With r2SCAN meta-GGA, we obtain for tetragonal CaMn2Sb2 [I4_1md] a mass per unit volume of 4.97 g/cc, a formation energy with respect to competing phases of 41 meV per atom and a cohesive energy (E_coh) of 3.33 eV atom⁻¹. Calculations on hexagonal Hf7Ti2Se [P-6m2] with r2SCAN meta-GGA yield an atomic volume of 21 Å^3/atom. With r2SCAN meta-GGA, we obtain for orthorhombic Ni2CoS4 [Imma] a formation energy per atom of -0.5 eV atom⁻¹. Calculations on tetragonal CaNi4Sn2 [I4/mcm] with r2SCAN meta-GGA yield a mass per unit volume of 7.48 g/cc, a formation energy with respect to competing phases of -25 meV per atom, a cohesive energy (E_coh) of 4.20 eV atom⁻¹ and a DOS at EF of 0.57 per eV per atom. Calculations on BaGaSn [P63/mmc] with r2SCAN meta-GGA yield a mass per unit volume of 5.65 g/cc, a formation energy with respect to competing phases of -6 meV per atom, a cohesive energy (E_coh) of 3.39 eV atom⁻¹ and a DOS at EF of 0.44 per eV per atom. With r2SCAN meta-GGA, we obtain for trigonal CaFe2Cl6 [P-31m] an atomic volume of 23 Å^3/atom. With r2SCAN meta-GGA, we obtain for tetragonal La2Ru2In [P4/mbm] (spin polarisation off) a mass per unit volume of 8.40 g/cc, a cohesive energy (E_coh) of 4.88 eV atom⁻¹ and a DOS at EF of 0.68 per eV per atom. With r2SCAN+U, we obtain for triclinic CsFe2Sb2O7 [P1] a formation energy per atom of -1.6 eV atom⁻¹. With r2SCAN+rVV10, we obtain for orthorhombic AgHgSBr [Pmc2_1] a magnetization M of 0.0 μ_B/atom. With r2SCAN+U, we obtain for hexagonal Tl3MnO4 [P6_3] a mass per unit volume of 7.25 g/cc and a formation energy with respect to competing phases of 54 meV per atom. With r2SCAN meta-GGA, we obtain for TaCrGe [P-62m] (no spin) an atomic volume of 14 Å^3/atom. Calculations on orthorhombic Tl2PbBr4 [Pbam] with r2SCAN+rVV10 yield a mass per unit volume of 6.24 g/cc and a cohesive energy (E_coh) of 2.95 eV atom⁻¹.